Computed values

compound & symmetry & theory & remark & result & lab value \\
\hline
BaPd$_2$Si$_2$ & #12 & r²SCAN & - & absorptive part of the interband relative permittivity at 0.5 eV 18; absorptive part of the interband relative permittivity at 0.75 eV 15; absorptive part of the interband relative permittivity at 1 eV 11; absorptive part of the interband relative permittivity at 1.25 eV 12; absorptive part of the interband relative permittivity at 1.5 eV 18; absorptive part of the interband relative permittivity at 2 eV 16 & - \\
C$_{10}$H$_6$Cl$_2$N$_2$O$_2$ & #14 & r²SCAN+rVV10 & - & hole mass along the b-axis 1.2 m₀; m$_h$* along a 5.7 m₀ & - \\
C$_{36}$H$_{16}$N$_4$O$_2$ & #2 & r²SCAN+rVV10 & - & m$_h$ at 5° to [100] 0.89 m₀; hole effective mass along a direction 5° from [1$\bar{1}$1] 9.5 m₀ & - \\
Ba$_3$Ga$_2$Al$_3$ & #63 & r²SCAN & - & d$_{NN}$(Ga–Al) 2.64 angstrom; d$_{NN}$(Ba–Ga) 3.43 angstrom & - \\
Eu$_3$Ni$_4$Ga$_4$ & #217 & r²SCAN & - & free-carrier plasma frequency 1.89 eV; square root of the mean-square Fermi velocity 1.90 ×10⁵ m/s; ρλ 28.9 ×10⁻¹⁶ Ω m² & - \\
BaGaH$_4$I & #12 & r²SCAN shifted to the HSE06 gap & - & long-wavelength index of refraction 1.91; electronic part of the relative permittivity (ε$_{el}$) 3.65; refractive index at 589 nm 1.97; static electronic birefringence 0.013; double refraction for 589 nm light 0.016; reciprocal dispersive power 22 & - \\
Ag7S2BrCl2 & Imm2 & HSE06 & - & theoretical bandgap energy 1.6 eV & - \\
Cs$_2$CeTm$_2$S$_6$ & #12 & r²SCAN+rVV10 & - & 3p-projected electron count per S site in the occupied bands 4.8; occupied S 3p band center relative to the valence band maximum -1.24 eV & - \\
LiSrFeF$_6$ & #14 & r²SCAN+U shifted to the HSE06 gap & - & E$_{onset}$ (direct absorption, α = 1/μm) 6.24 eV; theoretical offset of the absorption onset above the band gap 0.86 eV; E$_{onset}$ (direct absorption, α = 10/μm) 6.30 eV; optical absorption coefficient for vertical transitions at a wavelength of 589 nm 0.00 per μm; ideal solar conversion efficiency of a 0.5 micron thick PV cell without phonon-assisted absorption 0.0 % & - \\
Li$_4$Ho$_3$SbSe$_8$ & #166 & r²SCAN shifted to the HSE06 gap & 4f levels left out & theoretical offset of the absorption onset above the band gap 0.67 eV; E$_{onset}$ (direct absorption, α = 10/μm) 2.93 eV; optical absorption coefficient for vertical transitions at a wavelength of 589 nm 0.00 per μm; ideal solar conversion efficiency of a 0.5 micron thick PV cell without phonon-assisted absorption 5.3 % & - \\
Nb$_{12}$ZnIn$_3$ & #47 & r²SCAN & - & EFG V$_{zz}$ (Zn) 0.45 ×10²¹ V/m²; η of the EFG at Zn 0.14; absolute value of the nuclear quadrupole coupling constant of zinc 1.32 MHz; position of the highest-frequency peak in the zinc NQR spectrum 0.394 MHz & - \\
IrPtGe$_6$S$_2$ & #2 & r²SCAN & - & 5d-projected electron count per Ir site in the occupied bands 8.1; mean energy of the filled iridium 5d states measured from the Fermi level -3.15 eV; 5d-projected electron count per Pt site in the occupied bands 8.9; mean energy of the filled platinum 5d states measured from the Fermi level -4.04 eV; 4s-projected electron count per Ge site in the occupied bands 1.6; mean energy of the filled germanium 4s states measured from the Fermi level -8.19 eV & - \\
Ni2UO2(PO4)2 & C2/m & r²SCAN+U & - & hole mass along the b-axis 1.5 m₀; m$_h$* along a 4.6 m₀; hole effective mass m$_h$* normal to the (001) plane 22 m₀ & - \\
Ta$_2$Ru$_3$Zn & #123 & r²SCAN & - & free-carrier plasma frequency 2.68 eV; square root of the mean-square Fermi velocity 3.83 ×10⁵ m/s; ρλ 32.1 ×10⁻¹⁶ Ω m²; minimum plasma energy ħω_p 0.72 eV; plasma frequency along the direction where it is highest 3.24 eV; product of bulk resistivity and mean free path (ρ$_{0λ}$) along the optimal axis 22.5 ×10⁻¹⁶ Ω m² & - \\
Ag$_3$Sc$_3$TiSe$_8$ & #166 & r²SCAN & - & d$_{NN}$(Ti–Se) 2.61 angstrom; d$_{NN}$(Sc–Se) 2.71 angstrom; d$_{NN}$(Ag–Se) 2.86 angstrom & - \\
Ti6MnCo5 & Immm & r²SCAN & metallic, and in good metals electrons carry most of the heat & B/G 1.81; longitudinal wave velocity 6.48 km s⁻¹; sound velocity v$_T$ (shear mode) 3.65 km s⁻¹; average acoustic velocity 4.06 km s⁻¹; T$_D$ 511 K; κ$_{min}$ 1.4 W/m·K & - \\
BaMgS$_2$ & #14 & r²SCAN+rVV10 & - & formation energy per atom -2.0 eV per atom & - \\
Tl$_3$TaSe$_3$S & #160 & r²SCAN+rVV10 & - & formation energy per atom -0.7 eV per atom & - \\
CaNiIn & #62 & r²SCAN & - & absolute value of the nuclear quadrupole coupling constant of nickel 6.17 MHz; position of the highest-frequency peak in the nickel NQR spectrum 3.14 MHz; EFG V$_{zz}$ (In) 8.62 ×10²¹ V/m²; η of the EFG at In 0.21; absolute value of the nuclear quadrupole coupling constant of indium 161 MHz; position of the highest-frequency peak in the indium NQR spectrum 26.7 MHz & - \\
NaBe$_2$InF$_8$ & #12 & HSE06 & - & theoretical minimum direct band gap 6.91 eV; theoretical band-gap energy (incl. SOC) 6.89 eV & - \\
CaTi$_4$O$_8$ & #2 & r²SCAN+U & - & stiffness coefficient c$_{45}$ 1.1 GPa; stiffness coefficient c$_{46}$ 1.6 GPa; stiffness coefficient c$_{56}$ -6.2 GPa & - \\
SrTeS2 & C2/c & r²SCAN+rVV10 & - & electron effective mass along a direction 4° from [100] 0.21 m₀; electron m* (∥ b) 0.25 m₀; electron effective mass at 4° from the normal to the ab plane 2.6 m₀ & - \\
Y2Pt4In3Sn & P-4m2 & r²SCAN & - & stiffness coefficient c$_{11}$ 141 GPa; stiffness coefficient c$_{12}$ 99.6 GPa; stiffness coefficient c$_{13}$ 107 GPa; stiffness coefficient c$_{33}$ 165 GPa; stiffness coefficient c$_{44}$ 25.5 GPa; stiffness coefficient c$_{66}$ 51.3 GPa & - \\
NdRbTe4 & P4/nbm, #125 & r²SCAN+rVV10 & - & conduction-band density-of-states effective mass 2.3 m₀; conduction band effective density of states N$_c$ at 300 K 8.5e+19 per cm³; spacing of the two lowest CBs 0.21 eV; hole effective mass 0.40 m₀; m$_h$* (DOS) 0.86 m₀; effective density of states in the valence band at 300 K 2e+19 per cm³ & - \\
BaGaAlTe$_4$ & #125 & r²SCAN+rVV10 & - & theoretical direct band gap deformation potential ∂E$_g$,dir/∂ln V 3.01 eV; modulus of hydrostatic compression 25.8 GPa & - \\
RbInOSe & #26 & r²SCAN+rVV10 & - & d$_{NN}$(In–O) 2.04 angstrom; d$_{NN}$(In–Se) 2.61 angstrom; d$_{NN}$(Rb–O) 2.81 angstrom & - \\
Tl$_2$ErYSe$_4$ & #10 & r²SCAN+rVV10 & - & hole effective mass m$_h$* normal to the (001) plane 0.16 m₀; m$_h$* along a 0.45 m₀; hole mass along the b-axis 0.46 m₀ & - \\
Ra3HgGe2O8 & P-3m1 & r²SCAN & - & formation energy per atom -2.2 eV per atom & - \\
Bi$_2$Se$_3$ & #11 & r²SCAN+rVV10 shifted to the HSE06 gap & - & long-wavelength index of refraction 3.72; electronic part of the relative permittivity (ε$_{el}$) 13.8; refractive index at 589 nm 5.18; static electronic birefringence 0.288; double refraction for 589 nm light 0.690; E$_{onset}$ (direct absorption, α = 1/μm) 1.60 eV & Bi2Se3 (R-3m): electronic permittivity = 29 (in the basal plane, 298 K, free-carrier (Drude) part separated, infrared reflectance oscillator fit) \\
La$_2$Ir$_4$ZnAs$_3$ & #115 & r²SCAN & - & ε′(633 nm) 5.7; absorptive part ε$_2$ of the complex permittivity for 633 nm light 18 & - \\
Y$_2$RhPtIn$_4$ & #38 & r²SCAN & - & formation energy per atom -0.8 eV per atom & - \\
Ti$_3$Co$_4$As$_4$ & #6 & r²SCAN & - & 3d-projected electron count per Ti site in the occupied bands 3.0; mean energy of the filled titanium 3d states measured from the Fermi level -2.25 eV; 3d-projected electron count per Co site in the occupied bands 7.9; mean energy of the filled cobalt 3d states measured from the Fermi level -2.06 eV; 4s-projected electron count per As site in the occupied bands 1.6; mean energy of the filled arsenic 4s states measured from the Fermi level -12.26 eV & - \\